Calculated properties

DFT-PBEsol gives a neutral v_{C} center (next to 2 C) in monoclinic YC2 [C2/m, No. 12] (24-atom cell, Y-rich) a defect formation enthalpy ΔH_f of 1.2 eV. r2SCAN+SOC gives a tetragonal MgZrSb(001) slab [I4/mmm, No. 139] (7.4 Å film) a N(E) within ~0.2 eV of E_F of 0.517 states/eV per atom. hybrid DFT (HSE06) predicts that the (100) surface of TiAg4 [I4/m] (6.4 Å film) (remark: doubtful: it includes the strain energy of another functional's geometry) has a surface formation energy of 1.5 J/m². DFT (r2SCAN) predicts that a N_{O} center (next to 4 Mg and 2 Ni) in orthorhombic MgNiO2 [Pmmm, No. 47] (1 in 24) has a unit-cell parameter a of 2.971 Å, a b-axis length of 2.955 Å, a unit-cell parameter c of 4.159 Å, an average bond length at the dopant site (6 nearest neighbors) of 2.080 Å and a per-atom volume change ΔV/V_0 of 0.244 %.